Nb24Te7Br in R3, close dopant pair | r2SCAN | shortest Br–Br distance 4.733 Å
V4O9Br in Cm, close dopant pair | PBEsol | shortest Br–Br distance 3.968 Å
Ba10Sr5O13Br2 in P1, far pair | r2SCAN | shortest Br–Br distance 6.043 Å